Relaxed structures from a DFT study of O on P's site at the P core of the perfect 60° dislocation in InP (F-43m)

They can include metastable forms and reference structures, such as a clean host or a free molecule. Learned potentials proposed many of the starting structures, and made any amorphous part.

The defect in the dipole's cell (In288OP287, charge -1), relaxed in r2SCAN:
576
Lattice="19.6787 -20.5315 -0.9592 23.5939 20.5315 0.4259 0 0 16.707" pbc="T T T"
In 26.351 -3.002 -0.05
P 23.945 -3.865 -0.048
In 19.052 -2.988 -0.042
P 21.72 -7.274 0.138
P 29.092 -7.201 0.135
In 24.125 -6.427 0.098
P 16.707 -3.882 0.091
P 31.578 -3.579 0.093
P 21.513 -17.55 0.204
In 23.977 -16.694 0.2
P 24.139 -14.12 0.218
In 26.587 -13.291 0.219
P 26.647 -10.698 0.187
In 21.784 -9.834 0.204
In 29.076 -9.817 0.202
In 16.907 -6.418 0.233
In 31.519 -6.238 0.19
In 16.811 -16.684 0.269
P 16.95 -14.13 0.341
In 19.351 -13.256 0.264
P 19.385 -10.701 0.271
P 11.378 -0.589 0.325
In 14.619 -9.819 0.418
In 34.203 -2.898 0.409
P 14.539 -7.287 0.452
In 12.055 -3.038 0.507
P 12.239 -10.685 0.552
P 42.137 -0.475 0.582
In 37.473 0.438 0.616
In 9.813 -6.541 0.683
P 35 -0.418 0.696
P 7.414 -7.32 0.766
P 38.001 2.96 0.77
P 9.777 -4.042 0.864
In 5.307 -2.967 0.916
In 33.454 4.073 0.943
In 35.858 7.328 0.896
P 33.445 6.579 1.005
P 5.881 -0.471 1.084
In 1.325 0.449 1.108
P 31.096 3.188 1.07
In 31.025 10.698 1.106
In 8.381 0.232 1.248
P 9.195 2.745 1.228
P 11.764 6.214 1.24
In 28.666 7.356 1.174
P 28.628 9.879 1.206
In 11.784 3.544 1.262
P 26.319 6.419 1.301
In 14.179 7.181 1.31
P 14.205 9.805 1.251
P 21.487 9.803 1.338
In 16.64 10.658 1.32
In 23.884 10.681 1.304
P 16.722 13.246 1.324
P 23.942 13.236 1.342
In 26.335 14.136 1.292
P 16.872 2.942 1.431
In 26.452 3.874 1.353
P 19.121 6.379 1.375
In 21.522 7.241 1.365
In 19.168 14.085 1.364
P 19.395 16.65 1.432
P 26.501 16.68 1.381
In 21.856 17.538 1.436
P 14.93 -0.562 1.462
P 24.114 2.952 1.463
In 19.274 3.811 1.464
P 22.177 -0.476 1.728
P 29.329 -0.425 1.713
In 17.276 0.388 1.655
In 24.535 0.418 1.711
In 22.67 -3.003 2.013
In 31.427 0.86 2.018
P 20.29 -3.862 2.063
P 27.686 -3.815 2.074
In 30.124 -2.904 2.119
P 25.382 -7.266 2.197
In 20.494 -6.412 2.219
In 27.8 -6.396 2.209
In 15.504 -2.998 2.171
P 17.935 -17.578 2.348
In 20.36 -16.678 2.303
P 20.527 -14.119 2.346
In 22.948 -13.255 2.308
P 22.997 -10.688 2.292
P 30.274 -10.725 2.303
In 25.42 -9.844 2.272
P 18.115 -7.285 2.314
P 32.731 -7.173 2.302
In 15.808 -13.23 2.439
In 18.195 -9.829 2.362
P 15.808 -10.692 2.483
In 35.202 -6.397 2.451
P 35.391 -3.816 2.504
In 13.351 -6.411 2.555
P 13.197 -3.882 2.601
In 37.908 -2.996 2.567
In 11.047 -9.857 2.655
P 11.006 -7.344 2.742
P 38.563 -0.488 2.697
In 41.02 0.424 2.678
In 34.05 0.683 2.826
In 6.286 -6.424 2.866
In 8.686 -2.935 2.902
In 36.952 3.931 2.872
P 6.351 -3.9 2.985
O 8.748 -0.818 3.036
P 34.56 3.166 3.009
P 37.011 6.459 2.967
In 32.265 7.392 3.109
P 2.45 -0.445 3.193
P 5.479 2.953 3.239
In 29.921 4.055 3.171
P 29.876 6.564 3.25
P 32.226 9.905 3.181
In 4.953 0.401 3.274
In 7.99 3.757 3.262
P 8.107 6.348 3.267
In 10.559 7.189 3.295
In 13.005 10.73 3.324
In 27.452 10.729 3.307
P 13.182 2.88 3.361
P 27.653 3.009 3.448
P 15.468 6.383 3.416
In 25.119 7.277 3.394
P 17.867 9.812 3.414
P 25.075 9.826 3.387
In 20.286 10.664 3.427
P 20.362 13.229 3.45
P 27.484 13.263 3.367
In 22.78 14.107 3.44
In 13.732 0.322 3.481
In 15.59 3.801 3.484
In 22.902 3.834 3.541
P 22.742 6.39 3.458
In 17.888 7.236 3.454
P 23.002 16.662 3.517
In 25.425 17.581 3.498
P 20.527 2.958 3.575
P 18.564 -0.462 3.792
P 25.77 -0.479 3.835
In 20.931 0.412 3.782
In 28.083 0.496 3.762
P 23.942 -3.862 4.127
In 19.059 -2.981 4.133
In 26.349 -2.999 4.125
P 21.719 -7.272 4.312
P 29.093 -7.204 4.315
In 24.124 -6.425 4.274
P 16.722 -3.886 4.266
P 31.578 -3.578 4.27
P 21.519 -17.552 4.383
In 16.81 -16.683 4.446
In 23.986 -16.687 4.365
P 24.144 -14.116 4.394
In 19.35 -13.252 4.439
In 26.595 -13.293 4.398
P 19.384 -10.697 4.444
P 26.649 -10.7 4.367
In 21.785 -9.833 4.379
In 29.079 -9.822 4.389
In 16.919 -6.418 4.405
In 31.518 -6.238 4.368
P 16.95 -14.129 4.515
In 14.626 -9.829 4.581
P 14.554 -7.301 4.604
In 34.203 -2.897 4.586
P 12.243 -10.686 4.717
In 12.079 -2.948 4.735
P 11.712 -0.44 4.72
In 9.81 -6.439 4.806
P 42.14 -0.474 4.761
In 37.473 0.438 4.792
P 7.428 -7.285 4.941
P 9.765 -3.916 4.946
P 34.999 -0.417 4.872
In 9.197 0.164 4.924
P 38.001 2.96 4.946
In 5.358 -2.901 5.093
In 33.453 4.073 5.119
In 35.858 7.328 5.069
P 6.267 -0.506 5.244
P 31.096 3.187 5.246
P 33.445 6.579 5.179
In 1.329 0.443 5.284
P 9.276 2.796 5.273
In 31.035 10.728 5.283
In 11.783 3.689 5.378
P 11.773 6.306 5.394
In 28.671 7.368 5.352
P 14.213 9.822 5.429
P 28.638 9.893 5.383
In 26.454 3.879 5.531
P 26.324 6.425 5.479
In 14.201 7.204 5.492
In 21.524 7.247 5.544
P 21.49 9.809 5.515
In 16.648 10.665 5.5
In 23.887 10.688 5.481
P 23.954 13.243 5.519
P 16.727 13.251 5.503
In 19.173 14.088 5.543
In 26.35 14.148 5.47
P 16.88 2.947 5.607
P 24.116 2.955 5.643
In 19.276 3.823 5.646
P 19.123 6.388 5.554
P 19.399 16.651 5.611
P 26.551 16.69 5.565
In 21.86 17.539 5.615
P 15.058 -0.557 5.677
P 22.177 -0.473 5.911
P 29.327 -0.425 5.889
In 17.351 0.407 5.887
In 24.535 0.42 5.89
P 20.294 -3.863 6.239
In 22.672 -3.002 6.192
In 31.425 0.86 6.195
P 27.684 -3.815 6.25
In 30.122 -2.904 6.296
In 25.42 -9.843 6.448
P 25.38 -7.265 6.374
In 20.494 -6.413 6.395
In 27.799 -6.395 6.387
In 15.535 -2.992 6.36
P 17.936 -17.575 6.525
In 20.362 -16.673 6.474
P 20.526 -14.115 6.521
In 22.948 -13.254 6.482
P 22.996 -10.686 6.469
P 30.277 -10.741 6.489
In 18.195 -9.83 6.537
P 18.116 -7.288 6.491
P 32.73 -7.174 6.48
In 15.808 -13.23 6.614
In 35.201 -6.397 6.629
P 15.807 -10.693 6.657
In 13.37 -6.463 6.712
P 13.247 -3.949 6.74
P 35.39 -3.816 6.681
In 37.908 -2.995 6.744
In 11.039 -9.841 6.804
P 10.993 -7.325 6.861
P 38.563 -0.486 6.874
In 13.002 0.253 6.939
In 41.02 0.426 6.853
In 34.048 0.684 7.001
In 36.951 3.931 7.047
In 6.281 -6.434 7.053
In 8.739 -3.122 7.144
P 37.011 6.459 7.14
P 6.354 -3.911 7.17
P 34.56 3.165 7.184
P 2.517 -0.451 7.336
In 5.049 0.389 7.29
In 29.921 4.054 7.346
In 32.265 7.392 7.282
P 9.495 -0.699 7.444
P 5.503 2.944 7.393
In 8.025 3.685 7.373
P 8.122 6.302 7.425
P 29.876 6.562 7.426
P 32.223 9.904 7.354
P 13.068 2.83 7.452
In 10.567 7.165 7.495
In 13.004 10.728 7.504
In 27.449 10.724 7.484
P 27.48 13.257 7.549
P 27.653 3.008 7.625
In 15.518 3.699 7.65
P 15.44 6.314 7.591
P 22.74 6.389 7.634
In 17.857 7.201 7.633
In 25.117 7.275 7.571
P 17.857 9.786 7.592
P 25.072 9.824 7.563
In 20.276 10.651 7.605
P 20.362 13.22 7.627
In 22.781 14.104 7.616
In 22.898 3.834 7.719
P 23.014 16.66 7.691
In 25.441 17.582 7.659
P 20.525 2.954 7.752
In 28.083 0.494 7.939
P 18.592 -0.47 8.009
P 25.769 -0.48 8.014
In 20.947 0.412 7.98
P 23.942 -3.865 8.305
In 19.06 -2.995 8.312
In 26.348 -3.001 8.304
P 31.576 -3.579 8.446
P 21.531 -17.551 8.549
In 23.999 -16.698 8.523
P 26.651 -10.714 8.535
P 21.716 -7.271 8.491
P 29.091 -7.207 8.492
In 24.123 -6.428 8.453
In 31.517 -6.239 8.545
P 16.726 -3.898 8.463
In 16.809 -16.679 8.621
P 24.148 -14.124 8.562
In 19.349 -13.251 8.615
In 26.602 -13.313 8.551
P 19.381 -10.696 8.622
In 21.782 -9.831 8.556
In 29.079 -9.824 8.565
In 16.915 -6.423 8.582
P 11.386 -0.629 8.63
P 16.948 -14.125 8.693
In 14.623 -9.842 8.76
P 14.553 -7.318 8.784
In 34.201 -2.897 8.761
P 12.232 -10.681 8.874
In 12.107 -3.056 8.851
P 42.163 -0.475 8.922
In 9.829 -6.588 9.004
P 34.996 -0.417 9.047
In 37.468 0.441 8.966
P 7.416 -7.326 9.119
P 38 2.963 9.123
P 9.828 -4.106 9.161
In 35.854 7.332 9.237
In 5.354 -2.948 9.284
In 33.452 4.071 9.294
In 1.365 0.443 9.42
P 31.096 3.183 9.421
P 33.443 6.577 9.353
P 6.044 -0.466 9.477
In 8.566 0.387 9.52
P 9.209 2.89 9.531
In 28.664 7.353 9.529
In 31.02 10.693 9.462
In 11.794 3.548 9.579
P 11.776 6.216 9.585
P 14.208 9.803 9.603
P 28.624 9.875 9.56
In 26.343 14.143 9.649
In 26.45 3.872 9.708
P 19.107 6.36 9.728
P 26.316 6.417 9.655
In 14.185 7.178 9.658
In 21.508 7.231 9.718
P 21.482 9.796 9.692
In 16.642 10.656 9.673
In 23.881 10.68 9.658
P 16.725 13.244 9.678
P 23.948 13.237 9.697
In 19.172 14.085 9.717
P 26.537 16.689 9.745
P 14.911 -0.665 9.761
P 16.836 2.899 9.779
P 24.113 2.95 9.819
In 19.236 3.785 9.813
P 19.403 16.65 9.785
In 21.866 17.541 9.783
In 17.2 0.325 10.023
P 22.185 -0.479 10.101
P 29.328 -0.428 10.065
In 24.54 0.417 10.073
P 20.293 -3.866 10.424
P 27.684 -3.818 10.427
In 22.672 -3.008 10.372
In 31.426 0.856 10.37
P 25.381 -7.276 10.549
In 30.122 -2.906 10.473
In 20.366 -16.675 10.642
P 22.996 -10.689 10.642
In 25.424 -9.857 10.622
In 20.49 -6.415 10.576
In 27.798 -6.399 10.564
In 15.536 -2.986 10.562
P 17.939 -17.574 10.696
P 20.529 -14.116 10.694
In 22.952 -13.256 10.652
P 30.28 -10.748 10.662
In 18.191 -9.832 10.717
P 18.112 -7.29 10.672
P 32.73 -7.178 10.655
In 15.805 -13.232 10.794
P 15.802 -10.695 10.84
In 35.2 -6.4 10.803
In 13.363 -6.476 10.89
P 13.243 -3.967 10.921
P 35.389 -3.818 10.855
In 37.906 -2.995 10.914
In 11.05 -9.9 10.997
P 38.565 -0.487 11.042
In 41.022 0.427 11.009
P 11.012 -7.397 11.073
In 6.288 -6.445 11.226
In 34.05 0.684 11.179
In 36.948 3.937 11.223
In 8.782 -3.173 11.274
P 37.004 6.467 11.314
P 6.379 -3.915 11.353
P 34.559 3.166 11.361
P 2.445 -0.442 11.533
In 29.92 4.045 11.523
In 32.261 7.376 11.46
P 32.22 9.885 11.532
In 4.921 0.444 11.554
P 5.482 2.975 11.589
In 7.993 3.776 11.622
P 8.11 6.36 11.626
P 29.871 6.552 11.603
P 9.525 -0.732 11.654
In 13.589 0.181 11.717
P 13.134 2.787 11.698
In 10.579 7.155 11.663
In 25.111 7.271 11.746
P 25.068 9.82 11.74
In 13.005 10.723 11.676
In 27.445 10.721 11.66
P 27.482 13.256 11.724
P 27.651 3.002 11.801
In 15.538 3.747 11.827
P 15.448 6.343 11.767
P 22.733 6.383 11.809
In 17.867 7.21 11.806
P 17.859 9.792 11.767
In 20.278 10.653 11.781
P 20.36 13.22 11.803
In 22.777 14.103 11.792
In 25.428 17.578 11.843
P 20.51 2.948 11.923
In 22.887 3.826 11.891
P 23.003 16.659 11.868
P 18.551 -0.479 12.148
In 20.914 0.405 12.144
In 28.086 0.49 12.118
P 25.773 -0.484 12.194
P 23.944 -3.869 12.483
In 19.059 -2.989 12.496
In 26.35 -3.004 12.481
In 24.123 -6.432 12.626
P 16.729 -3.912 12.642
P 31.578 -3.581 12.622
P 21.516 -17.546 12.73
In 23.979 -16.671 12.716
P 24.141 -14.106 12.747
P 26.65 -10.706 12.724
In 21.782 -9.837 12.732
In 29.081 -9.83 12.74
P 21.717 -7.277 12.668
P 29.093 -7.211 12.667
In 31.518 -6.242 12.72
In 16.811 -16.683 12.796
In 19.35 -13.255 12.791
In 26.597 -13.3 12.762
P 19.38 -10.699 12.8
In 16.912 -6.44 12.769
P 11.432 -0.619 12.778
P 16.948 -14.128 12.871
In 14.62 -9.841 12.945
In 34.204 -2.897 12.937
P 14.545 -7.316 12.972
In 12.065 -3.078 13.011
P 12.236 -10.695 13.08
P 42.118 -0.474 13.101
In 37.477 0.441 13.14
In 9.829 -6.609 13.183
P 35.003 -0.418 13.224
P 7.413 -7.335 13.296
P 9.802 -4.124 13.342
P 38 2.964 13.296
In 35.857 7.321 13.427
In 5.357 -2.944 13.457
In 33.453 4.068 13.473
P 33.443 6.573 13.534
In 1.292 0.458 13.607
P 31.096 3.182 13.6
In 31.018 10.684 13.636
P 6.036 -0.46 13.652
In 8.584 0.364 13.728
P 9.216 2.879 13.719
In 28.661 7.348 13.704
P 28.621 9.871 13.736
In 11.802 3.569 13.765
P 11.776 6.226 13.767
P 26.314 6.414 13.83
In 14.187 7.184 13.838
P 14.207 9.806 13.781
In 16.641 10.656 13.849
In 23.882 10.682 13.835
In 26.344 14.141 13.824
In 26.448 3.869 13.882
P 19.112 6.371 13.906
In 21.514 7.236 13.896
P 21.484 9.8 13.869
P 16.721 13.243 13.854
P 23.948 13.238 13.873
In 19.167 14.083 13.893
P 26.541 16.688 13.918
P 14.904 -0.577 14.021
P 16.849 2.932 13.959
P 24.11 2.947 13.991
In 19.254 3.801 13.993
P 19.389 16.648 13.96
In 21.847 17.537 13.958
P 29.332 -0.428 14.244
In 17.247 0.376 14.181
In 24.531 0.415 14.244
P 22.174 -0.481 14.264
In 22.672 -3.008 14.547
In 31.43 0.856 14.549
P 20.293 -3.868 14.601
P 27.687 -3.817 14.603
In 30.124 -2.906 14.649
P 25.381 -7.266 14.726
In 27.8 -6.396 14.737
In 15.497 -3.009 14.69
In 20.359 -16.676 14.827
In 22.945 -13.255 14.84
P 30.277 -10.753 14.841
P 22.995 -10.687 14.822
In 25.418 -9.843 14.801
P 32.729 -7.179 14.832
In 20.493 -6.418 14.752
P 17.934 -17.577 14.876
P 20.525 -14.117 14.874
In 18.193 -9.835 14.898
P 18.114 -7.292 14.857
In 15.806 -13.228 14.974
P 15.802 -10.69 15.025
In 35.199 -6.4 14.98
P 35.388 -3.818 15.034
In 13.354 -6.458 15.074
P 13.205 -3.939 15.102
In 37.905 -2.996 15.095
In 11.045 -9.873 15.189
P 38.56 -0.487 15.225
In 41.017 0.425 15.206
P 10.999 -7.363 15.279
In 6.286 -6.441 15.398
In 34.054 0.682 15.356
In 36.952 3.93 15.403
P 6.375 -3.913 15.527
In 8.782 -3.175 15.457
P 34.561 3.165 15.54
P 37.011 6.458 15.5
In 32.263 7.381 15.638
P 2.396 -0.441 15.693
In 4.849 0.458 15.691
In 29.919 4.048 15.7
P 32.222 9.891 15.71
P 5.468 2.972 15.764
In 8.001 3.712 15.836
P 8.111 6.316 15.817
P 29.873 6.556 15.78
In 10.569 7.148 15.847
In 27.448 10.721 15.837
P 9.489 -0.733 15.888
P 13.131 2.825 15.892
P 15.45 6.349 15.947
In 25.116 7.272 15.923
P 17.859 9.796 15.945
P 25.07 9.822 15.916
In 13.001 10.723 15.854
P 27.481 13.256 15.9
In 13.515 0.239 15.967
P 27.651 3.004 15.977
In 15.552 3.757 16.019
P 22.738 6.385 15.986
In 17.871 7.216 15.986
In 20.279 10.654 15.958
P 20.356 13.221 15.979
In 22.773 14.101 15.967
P 22.989 16.658 16.039
In 25.408 17.575 16.006
P 20.522 2.952 16.1
In 22.898 3.829 16.068
P 18.55 -0.471 16.313
In 20.92 0.407 16.312
In 28.084 0.493 16.292
P 25.771 -0.482 16.366
